DFT results

monoclinic Ti$_{2}$CN in C2/m, uniaxially strained by +3% along [100]
functional: vdW-DF-cx
density of states within about 0.2 eV of the Fermi level: 0.339 states/eV per atom

hexagonal Fe$_{6}$BGe$_{2}$ in P-62m
functional: DFT-PBEsol
density of states within about 0.2 eV of the Fermi level: 0.550 states/eV per atom
spin polarisation near the Fermi level: -36.23 %
shear modulus (Hill average): 88.83 GPa
Young's modulus (Hill average): 232.0 GPa
elastic constant C11: 318.1 GPa
elastic constant C12: 169.2 GPa

Au6InSb in Pmm2, +3% uniaxial strain along [100]
functional: DFT-HSE06
remark: doubtful: the k-mesh, or the interpolation on it, may be too coarse
density of states within about 0.2 eV of the Fermi level: 0.263 states/eV per atom

cubic Hf$_{4}$BN$_{3}$ in Pm-3m
functional: HSE12s
density of states within about 0.2 eV of the Fermi level: 0.216 states/eV per atom